Crystal & System & Functional & Remark & Minimum segregation energy over all sites, relative to the most stable bulk Ir site (negative if bound) [eV] \\
\hline
B impurity at the fcc Ir Σ9 (221)[1-10] symmetric tilt GB & solute coverage 1.13 atoms/nm² & PBEsol & the same calculation in r2SCAN missed its lab check & -1.90 \\